{"compound": "amorphous InGaZnO4 generated with a cooling rate of 3 K/ps", "system": "Zn atom (bonded to 4 O; to 5 O without the defect; 3.26 Å from the defect) at interstitial H (charge -1; as H on metal; nearest metals Zn at 1.7 Å, Ga at 1.8 Å, Ga at 3.0 Å, Zn at 3.3 Å and Ga at 3.3 Å)", "method": "HSE06 on r²SCAN geometries", "remark": "such values missed their lab check; a learned potential made the glass; usually not the lowest form at this charge; includes a lasting rearrangement of the glass", "quadrupole coupling C_Q of ⁶⁷Zn [MHz]": 21.8}